When Ga9As8N [P1] is calculated with r2SCAN, the shear modulus is 50 GPa and the Young's modulus is 124 GPa.

We ran r2SCAN on GaCr8Ge3C4 [P63/mmc] (remark: the magnetic order is undecided) and found that its magnetic moment is 0.0 μB per atom.

We ran r²SCAN+DMFT at 600 K with a fixed double counting on NiPd2Cu5 [I4/mmm] (double counting: fixed, bands: r2scan, kelvin: 600) and found that its magnetic ions' share of the states at the poorer edge of the gap by DMFT, taken as 0 if there is no gap or a wide band sets it is 0.00 %.

We ran r²SCAN+U on a (01-13)-oriented MoCrO3 surface [P-3] and found that its surface energy is 1.8 J/m².

We ran r²SCAN+rVV10 on MoGeBi [Cccm] and found that its density is 9.61 g/cm³, its energy above competing phases is 76 meV/atom, its cohesive energy is 4.24 eV/atom and its states at Fermi level is 0.24 per eV per atom.

We ran r2SCAN on Cd2Cr2C [P-3m1] and found that its largest atomic moment is 2.05 μB, its magnetisation is 0.00 T, its size of the spin polarisation at Fermi level is 0.00 % and its lead of parallel spins over the best other order is -174 meV per magnetic atom.

When Ni3PdPtCu3 [P4mm] (double counting: fixed, bands: pbesol, kelvin: 600) is calculated with PBEsol+DMFT at 600 K with a fixed double counting, the magnetic ions' share of the states at the poorer edge of the gap by DMFT, taken as 0 if there is no gap or a wide band sets it is 0.00 %.

We ran r²SCAN+U on Fe17O24 [Pm] and found that its magnetic moment is 0.3 μB per atom.

We ran r2SCAN on Ga2Ni2Cr [P2/m] (remark: the magnetic order is undecided) and found that its magnetic moment is 0.1 μB per atom.

We ran r²SCAN+rVV10 on Zn3Hg2O5 [Cmc21] and found that its formation energy is -1.1 eV per atom.

We ran r2SCAN on a (001)-oriented VLi2N2 surface [P42/nmc] and found that its surface energy is 0.7 J/m².

We ran HSE06 on ZnYON [P3m1] and found that its computed band gap is 3.4 eV.

When Sc2MnBaS5 [Pnnm] is calculated with r²SCAN+U+rVV10, the volume is 22 Å³ per atom.

We ran revTPSS on Al4Rh3Mn [Im-3m] and found that its magnetic moment is 0.0 μB per atom.

When Al3GaO6 [I41/amd] is calculated with r2SCAN, the formation energy is -3.0 eV per atom.

We ran r2SCAN on Th4Sr2H13 [P4mm] and found that its bulk modulus is 68 GPa.

When MoNbCo2S6 [C2/m] is calculated with r²SCAN+rVV10, the volume is 16 Å³ per atom.

We ran r²SCAN+rVV10 on Sn2VO3(BO3) [P-1] (remark: the magnetic order is undecided) and found that its largest atomic moment is 1.60 μB, its magnetisation is 0.19 T and its lead of parallel spins over the best other order is 0.0 meV per magnetic atom.

We ran r2SCAN on SnPdFe2 [P3m1] (remark: the magnetic order is undecided) and found that its largest atomic moment is 3.09 μB, its magnetisation is 0.99 T, its size of the spin polarisation at Fermi level is 31 % and its lead of parallel spins over the best other order is 0.0 meV per magnetic atom.

We ran r2SCAN on TaMg3O5 [C2/m] and found that its formation energy is -2.8 eV per atom.

We ran r²SCAN+rVV10 on Th3La2 [Immm] and found that its formation energy is 0.0 eV per atom.

When AlZr2Sb2 [P1] is calculated with r²SCAN+rVV10, the density is 6.94 g/cm³, the energy above competing phases is 38 meV/atom, the cohesive energy is 4.95 eV/atom and the states at Fermi level is 0.40 per eV per atom.

When Ni2Co10Fe3ThLa2 [C2] is calculated with r2SCAN, the volume is 15 Å³ per atom.

When SnPdNi2O5 [Cm] is calculated with r²SCAN+U+rVV10, the volume is 12 Å³ per atom.